When the (110) surface of Sc2Ni6Si (space group C2/m) (8.6 Å thin film) is calculated with r2SCAN, the density of electronic states g(E) within roughly 0.2 eV on either side of the Fermi level is 0.675 states/eV per atom.